Calculations on Hf2ReZn [Fm-3m, no. 225] with the Boltzmann equation for a metal (r2SCAN, scaled by Ziman's formula, with PBEsol's spin-orbit correction) yield an electrical resistivity due to phonon scattering at 77 K in the Ziman approximation, using r2SCAN with any correction for spin-orbit interaction of 3.75 μΩ-cm.